Calculated properties

- orthorhombic SrPd₃Ge (Imma): r²SCAN volume per atom 20.8 Å3/atom
- hexagonal NiAl₆Si₂ (P6̄2m): r²SCAN volume per atom 15.2 Å3/atom
- cubic HgRh₂S₄ (Fd3̄m): r²SCAN volume per atom 19.0 Å3/atom
- orthorhombic CaY₃In₂ (Pmma): r²SCAN volume per atom 28.8 Å3/atom
- CaMn2Si4O12 (P1): r2SCAN+U volume per atom 11.3 Å3/atom
- orthorhombic Y₃Sc₂Mg₃ (Immm): r²SCAN volume per atom 27.1 Å3/atom
- tetragonal Pd₃Zn (I4/mmm): r²SCAN volume per atom 14.5 Å3/atom
- rhombohedral CaMgP₂Se₆ (R3): r2SCAN+rVV10 volume per atom 25.4 Å3/atom
- cubic La₁₂Ni₆Ge (Im3̄): r²SCAN volume per atom 27.5 Å3/atom
- orthorhombic Sc₃Cu₄Si₄ (Immm): r²SCAN volume per atom 14.9 Å3/atom
- orthorhombic In₂GaBi₂ (Ibam): r2SCAN+rVV10 volume per atom 26.3 Å3/atom
- MnNi12Ga3 (P4/mmm): r²SCAN volume per atom 11.1 Å3/atom